DFT results

r²SCAN+rVV10 gives antipolar orthorhombic (Pbca) Hf0.5Zr0.5O2 with Sc on 6.25% of the cation sites and compensating vacancies on 1.56% of the O sites (clamped to the polar phase's (001) plane at +3% biaxial strain, in its own lowest orientation, one quasi-random Hf15Zr15Sc2O63 cell) a mean net Bader charge of Sc of 2.12 e, a mean net Bader charge of Hf of 2.73 e, a mean net Bader charge of Zr of 2.69 e and a mean net Bader charge of O of -1.36 e.